Calculated properties

Task: estimate the r2SCAN result for Ta diffusing interstitially in Mo<sub>2</sub>N (I4<sub>1</sub>/amd).
Answer: Bader charge on Ta in the most stable configuration 1.35 e, μ(Ta) in the lowest-energy state 0.0 μ_B, ground-state relaxation volume 26.0 Å3 and d<sub>min</sub>(Ta-N) in the lowest-energy configuration 2.07 Å

Q: What does r²SCAN on r²SCAN+rVV10 geometries give for a surface Ta atom (bonded to 5 N, and to F of the adsorbate; 0.7 Å below the adsorbate-free surface's top heavy atom; one of 4 alike) beside reacted octafluorocyclobutane (split into C4F6 (on Ta) and 2 × F (on Ta)) on bare cubic TaN(100), distorted (coverage 0.65 per nm²) (remark: the thin slab distorts; the surface is metastable, as it has a lower form; other products may be lower)?
A: The ground-state q<sub>Bader</sub>(Ta) is 1.93 e, the atoms-in-molecules (AIM) charge on Ta with the core vacancy present and its charge counted is 1.45 e and the peak-to-peak variation of the initial-state tantalum 4f7/2 shift among like atoms is 0.15 eV.

Task: estimate the r2SCAN result for a Ta atom (bonded to 5 N at 2.17 to 2.27 Å and 1 Ta at 2.85 Å; 2.1 Å from the defect's centre; 4.5 Å into the electrode from the electrode's outer plane) at an N vacancy (4.4 Å into the electrode from the electrode's outer plane) in a stack of amorphous HfO2 between TaN(001) electrodes with 4.8 more O per nm² (remark: one small model of the interface; the stack has a lower, rebuilt form).
Answer: q<sub>Bader</sub>(Ta) in the ground state 1.49 e

Q: What does r²SCAN on r²SCAN+rVV10 geometries give for a Ta atom (in C8H24N4Ta; bonded to 4 N, and to O of the surface) of reacted Ta(NMe2)5 (split into C8H24N4Ta (on O) and C2H6N (on Si)) on amorphous SiO<sub>2</sub> after drying, with 1.4 free OH/nm² and exposed, strained Si centers (surface coverage 0.69 nm⁻²) (remark: one small patch, and a learned potential made the glass; the surface is metastable, as it has a lower form; other products may be lower)?
A: The ground-state q<sub>Bader</sub>(Ta) is 2.59 e, the atoms-in-molecules (AIM) charge on Ta with the core vacancy present and its charge counted is 2.32 e and the Bader electron gain ΔN of the adsorbate in response to core ionization (overestimates the transferred charge) is 0.19.

Q: What does r2SCAN give for a Ta atom (bonded to 7 O at 1.90 to 2.21 Å; 5.4 Å into the amorphous Ta2O5 from the electrode's outer plane) in a stack of TiN(001)/a-Ta<sub>2</sub>O<sub>5</sub>/TiN(001) MIM structure with 5.2 added oxygen atoms per nm² (remark: one small model of the interface)?
A: The q<sub>Bader</sub>(Ta) in the ground state is 3.05 e.

Task: estimate the r²SCAN on r²SCAN+rVV10 geometries result for a surface Ta atom (bonded to H and 10 Ta; level with the adsorbate-free surface's top heavy atom; one of 2 alike) beside reacted H2O (split into OH (on Ta) and H (on Ta)) on pristine Ta(110) (surface coverage 0.81 nm⁻²) (remark: other products may be lower).
Answer: ground-state q<sub>Bader</sub>(Ta) 0.07 e and atoms-in-molecules (AIM) charge on Ta with the core vacancy present and its charge counted -0.62 e

Q: What does r2SCAN give for an additional tantalum atom in the amorphous TaC matrix (optimized from starting points in the largest free-volume pockets, avg. over sites) (remark: a learned potential made the glass)?
A: The Bader partial charge of tantalum at rest, not at the saddle point is 1.41 e, the Bader atomic volume of Ta in the relaxed resting position is 13.3 Å3, the magnetic moment of Ta at its equilibrium site is 0.0 μ_B and the nearest-neighbor distance of Ta in the relaxed structure is 2.15 Å.

Q: What does r²SCAN on r²SCAN+rVV10 geometries give for a Ta atom (in Cl4Ta; bonded to 4 Cl, and to O and 2 Ir of the surface) of reacted TaCl5 (split into Cl4Ta (on Ir and O) and Cl (on Ir)) on p(2×2)-O/Ir(111) (0.25 ML, fcc hollow) (surface coverage 0.98 nm⁻²) (remark: other products may be lower)?
A: The ground-state q<sub>Bader</sub>(Ta) is 2.32 e, the atoms-in-molecules (AIM) charge on Ta with the core vacancy present and its charge counted is 1.91 e and the Bader electron gain ΔN of the adsorbate in response to core ionization (overestimates the transferred charge) is 1.20.

Task: estimate the r²SCAN on r²SCAN+rVV10 geometries result for a Ta atom (in Cl4Ta; bonded to 4 Cl, and to 4 W of the surface) of reacted TaCl5 (split into Cl4Ta (on W) and Cl (on W)) on pristine W(110) (surface coverage 0.88 nm⁻²) (remark: other products may be lower).
Answer: ground-state q<sub>Bader</sub>(Ta) 1.55 e, atoms-in-molecules (AIM) charge on Ta with the core vacancy present and its charge counted 1.01 e and Bader electron gain ΔN of the adsorbate in response to core ionization (overestimates the transferred charge) 1.33

Task: estimate the r2SCAN result for Ta substituting for Ru at the unstable stacking fault for 1/3[1-100] slip on (0001) in Ru (P6<sub>3</sub>/mmc).
Answer: QTAIM charge of Ta in the site adjacent to the fault plane 1.37 e, nearest-neighbor distance of Ta on the site nearest the fault plane 2.659 Å, Bader charge on Ta in the bulk-like region far from the fault 1.40 e, distance between Ta and its closest neighboring atom, far from the fault 2.676 Å and ΔV<sub>rel</sub> at a site remote from the fault plane 4.1 Å3

Task: estimate the r²SCAN+rVV10 result for Ta adatom on a free-standing 1H-WS<sub>2</sub> monolayer with two neighbouring V_S2 column vacancies, top and bottom S missing in each (adsorbed state, relaxed).
Answer: Bader charge on the Ta atom 0.86 e, Hirshfeld atomic spin moment, Ta 0.03 μ_B, net magnetic moment (spin) 1 μ_B, r<sub>min</sub>(Ta–W) 2.54 Å and r<sub>min</sub>(Ta–S) 2.56 Å

Q: What does r²SCAN on r²SCAN+rVV10 geometries give for a Ta atom (in Cl4Ta; bonded to 4 Cl, and to 4 Mo of the surface) of the adsorbed product of the step TaCl5 → TaCl4* + Cl* on pristine Mo(110) (surface coverage 0.89 nm⁻²) (remark: the product may have lower forms)?
A: The ground-state q<sub>Bader</sub>(Ta) is 1.36 e, the atoms-in-molecules (AIM) charge on Ta with the core vacancy present and its charge counted is 0.87 e and the Bader electron gain ΔN of the adsorbate in response to core ionization (overestimates the transferred charge) is 1.33.

Task: estimate the r²SCAN+rVV10 result for single Ta atom on freestanding 1H-WSe<sub>2</sub> monolayer with one Se vacancy in the top Se layer (in its adsorbed configuration, reached from the upper face).
Answer: Bader charge on the Ta atom 0.79 e, Hirshfeld atomic spin moment, Ta 0.67 μ_B, net magnetic moment (spin) 1 μ_B, r<sub>min</sub>(Ta–W) 2.58 Å and r<sub>min</sub>(Ta–Se) 2.88 Å

Task: estimate the r2SCAN result for an interstitial Ta atom (Ta<sub>i</sub>) in ZrN (Fm-3m).
Answer: Bader charge on Ta 0.80 e, μ(Ta) 0.0 μ_B, relaxation volume 27.7 Å3, shortest tantalum-nitrogen distance 2.03 Å and shortest tantalum-zirconium distance 2.30 Å

Task: estimate the r2SCAN result for an additional tantalum atom in the amorphous Ta<sub>2</sub>N matrix (optimized from starting points in the largest free-volume pockets, avg. over sites) (remark: a learned potential made the glass).
Answer: Bader partial charge of tantalum at rest, not at the saddle point 0.73 e, Bader atomic volume of Ta in the relaxed resting position 15.6 Å3, magnetic moment of Ta at its equilibrium site 0.0 μ_B and nearest-neighbor distance of Ta in the relaxed structure 2.14 Å

Task: estimate the r²SCAN+rVV10 result for one Ta atom on a perfect, vacancy-free 1H-MoSe<sub>2</sub> ML sheet (freestanding) (adsorbed state, relaxed).
Answer: Bader charge on the Ta atom 0.85 e, Hirshfeld atomic spin moment, Ta 2.72 μ_B, net magnetic moment (spin) 5 μ_B, r<sub>min</sub>(Ta–Se) 2.49 Å and r<sub>min</sub>(Ta–Mo) 3.15 Å

Q: What does r²SCAN on r²SCAN+rVV10 geometries give for a surface Ta atom (bonded to 6 C; 2.3 Å below the surface's top heavy atom; one of 13 alike) of clean TaC(100) surface?
A: The ground-state q<sub>Bader</sub>(Ta) is 1.84 e and the atoms-in-molecules (AIM) charge on Ta with the core vacancy present and its charge counted is 1.29 e.

Q: What does r2SCAN give for Ta on Au's site at the coherent twin boundary on (111) in Au (Fm-3m)?
A: The QTAIM charge of Ta in the site adjacent to the fault plane is 1.72 e, the nearest-neighbor distance of Ta on the site nearest the fault plane is 2.87 Å, the Bader charge on Ta in the bulk-like region far from the fault is 1.72 e, the distance between Ta and its closest neighboring atom, far from the fault is 2.87 Å and the ΔV<sub>rel</sub> at a site remote from the fault plane is 0.0 Å3.

Q: What does r²SCAN on r²SCAN+rVV10 geometries give for a Ta atom (bonded to 5 F, and to Ni of the surface) of intact adsorbed TaF5 on bare NiAl(110) (coverage 1.08 per nm²)?
A: The ground-state q<sub>Bader</sub>(Ta) is 2.70 e, the atoms-in-molecules (AIM) charge on Ta with the core vacancy present and its charge counted is 2.27 e and the Bader electron gain ΔN of the adsorbate in response to core ionization (overestimates the transferred charge) is 1.21.

Task: estimate the r²SCAN+rVV10 result for lone Ta atom on a substrate-free h-BN monolayer with a four-atom hole left by taking out one N and its three nearest neighbours (adsorbed state, relaxed).
Answer: Bader charge on the Ta atom 2.20 e, Hirshfeld atomic spin moment, Ta 0.99 μ_B, net magnetic moment (spin) 1 μ_B, r<sub>min</sub>(Ta–N) 1.97 Å and r<sub>min</sub>(Ta–B) 2.63 Å

Q: What does r²SCAN on r²SCAN+rVV10 geometries give for a surface Ta atom (bonded to 5 O; 3.6 Å below the surface's top heavy atom; one of 4 alike) of a-Ta<sub>2</sub>O<sub>5</sub> with OH coverage of 4.7 nm⁻² (remark: one small patch, and a learned potential made the glass; the surface is metastable, as it has a lower form)?
A: The ground-state q<sub>Bader</sub>(Ta) is 2.84 e, the atoms-in-molecules (AIM) charge on Ta with the core vacancy present and its charge counted is 2.74 e and the peak-to-peak variation of the initial-state tantalum 4f7/2 shift among like atoms is 0.41 eV.

Task: estimate the r²SCAN on r²SCAN+rVV10 geometries result for a Ta atom (bonded to 5 Cl, and to O of the surface) of intact adsorbed TaCl5 on hydroxylated m-HfO<sub>2</sub>(-111) slab with 2.3 singly coordinated and 2.3 bridge-bonded OH groups per nm² of surface (surface coverage 0.76 nm⁻²) (remark: a bond of the surface opens; less sure, as electrons probably drifted into a level that the hole pulls down).
Answer: atoms-in-molecules (AIM) charge on Ta with the core vacancy present and its charge counted 2.34 e and Bader electron gain ΔN of the adsorbate in response to core ionization (overestimates the transferred charge) 0.41

Q: What does r²SCAN+rVV10 give for one Ta atom on free-standing monolayer 1H-MoS2 with a 21.8° tilt boundary of pentagons and heptagons, with Mo-Mo bonds (where it lands)?
A: The Bader charge on the Ta atom is 1.20 e, the Hirshfeld atomic spin moment, Ta is 0.00 μ_B, the net magnetic moment (spin) is 1 μ_B, the r<sub>min</sub>(Ta–S) is 2.36 Å and the r<sub>min</sub>(Ta–Mo) is 2.50 Å.

Task: estimate the r2SCAN result for an extra Ta atom in amorphous WN (relaxed from the largest voids, mean over sites) (remark: a learned potential made the glass).
Answer: Bader partial charge of tantalum at rest, not at the saddle point 2.07 e, Bader atomic volume of Ta in the relaxed resting position 11.7 Å3, magnetic moment of Ta at its equilibrium site 0.0 μ_B and nearest-neighbor distance of Ta in the relaxed structure 1.98 Å